Calculated properties

| compound | case | method | remark | result |
|---|---|---|---|---|
| Si(100)-(2×1):H,OH with one of each on every dimer and all OH along the same edge of the row | Cl atom (bonded to Ta; one of 5 alike) of intact adsorbed TaCl5, surface concentration Γ = 0.85 nm⁻² | HSE06 ΔSCF on r2SCAN+rVV10 geometries | not checked against measurements | ΔE_b(Cl 2p3/2) relative to the Ta-bound Cl site in an isolated TaCl5 molecule (2.27 Å from its non-H neighbor) -2.80 eV |
| α-cristobalite SiO2(101) surface with 4.9 single silanol groups per nm² | Cl atom (in Cl4HMoO; bonded to Mo; one of 4 alike) of the adsorbed product of the step O-H* + MoOCl4 → O-MoCl4(OH)*, surface concentration Γ = 0.61 nm⁻² | PBEsol ΔSCF on r2SCAN+rVV10 geometries | not checked against measurements; the product may have lower forms | Cl 2p3/2 binding energy shift relative to Cl bonded to Mo in gas-phase MoOCl4 -1.30 eV |
| amorphous Al2O3 with 7.2 F per nm² | Cl atom (bonded to Ta, and to Al of the surface; Cl-Ta 2.72 Å, Cl-surface Al 2.31 Å) of intact adsorbed TaCl5, coverage 0.90 per nm² | PBEsol ΔSCF on r2SCAN+rVV10 geometries | not checked against measurements; one small patch, and a learned potential made the glass; the surface is metastable, as it has a lower form; a bond of the surface opens | ΔE_b(Cl 2p3/2) relative to the Ta-bound Cl site in an isolated TaCl5 molecule (2.32 Å from its non-H neighbor) -0.29 eV |
| clean Ru(0001) surface | Cl atom (in Cl3Si; bonded to Si, and to Ru of the surface; one of 2 alike) of reacted SiCl4 (split into Cl3Si (on Ru) and Cl (on Ru)), surface concentration Γ = 0.99 nm⁻² | r2SCAN ΔSCF on r2SCAN+rVV10 geometries | not checked against measurements; other products may be lower | ΔE_B(Cl 2p3/2) relative to Si-bonded Cl in SiCl4 gas with the surface's pre-adsorption work function added -2.51 eV; Cl 2p3/2 initial-state shift vs. Si-bound Cl in SiCl4(g), adsorbate-free surface work function added 0.44 eV; final-state contribution to the Cl 2p3/2 core-level shift relative to Cl bonded to Si in gas-phase SiCl4, with the work function of the adsorbate-free surface added -2.95 eV |
| F-terminated m-HfO2(-111) (18.3 F nm⁻²) | Cl atom (bonded to Mo; one of 2 alike) of intact adsorbed MoO2Cl2, surface concentration Γ = 0.76 nm⁻² | HSE06 ΔSCF on r2SCAN+rVV10 geometries | not checked against measurements; the surface is metastable, as it has a lower form; a bond of the surface opens | Cl 2p3/2 binding energy shift relative to Cl bonded to Mo in gas-phase MoO2Cl2 -0.39 eV |
| (0001) surface of β-Si3N4 with NH2 and NH coverages of 6.0 and 6.0 nm⁻² | Cl atom (in Cl4Si2; bonded to Si; Cl-Si 2.11 Å; one of 3 alike) of the adsorbed product of the step N-H* + N-Si(SiCl3)Cl2* → (N)2Si(SiCl3)Cl* + HCl (earlier: Si2Cl6 binds at N-H and loses Cl as HCl; SiCl3 = trichlorosilyl), surface concentration Γ = 0.67 nm⁻² | PBEsol ΔSCF on r2SCAN+rVV10 geometries | not checked against measurements; the product may have lower forms | Cl 2p3/2 binding energy shift relative to Cl bonded to Si in gas-phase Si2Cl6 -3.25 eV |